Simulation summary

Crystal; Space group; Case; Method; Ionisation energy [eV]
ZrSn2O6; Cmmm; (010) surface; r2SCAN meta-GGA; 7.4
MnNiF₆(01-12) slab; R-3; -; r2SCAN+U; 9.6